Calculated properties

formula, symmetry, case, theory, elastic strain energy [meV atom⁻¹], mean biaxial stress (tension positive) [GPa]
Ni3P4PdTi2Zr, "Pm, No. 6", (001) plane strained biaxially by -1.5%, CHGNet 0.3.0 (machine-learned potential), 2.476, -1.808